Computed values

Crystal & Space group & Case & Theory & Remark & Result \\
\hline
a free-standing (010) film of 6 cation layers cut from polar orthorhombic (Pca21) ZrO2 & - & polar axis c, with 1 H2O taken up on each face per 27 Å² cell & LDA on r²SCAN+rVV10 geometries & the same calculation in r2SCAN+rVV10 missed its lab check & γ$_{surf}$ (mean of both faces, relative to the crystal and free H2O at 0 K) 0.66 J/m²; average adsorption energy E$_{ads}$ per H$_2$O molecule, referenced to the clean slab (negative if favourable) -2.130 eV \\
Ni$_2$Al$_3$ & P$\bar{3}$m1, trigonal & (0001) facet, outer planes as cut: Ni/Al/Ni/Al at depths of 0.0/0.7/1.4/2.4 Å, axes: 4.0 × 4.0 × 4.9 Å & optB88-vdW//rev-vdW-DF2 & not checked against measurements & γ$_{surf}$ (at mid-range chemical potentials) 2.73 J/m² \\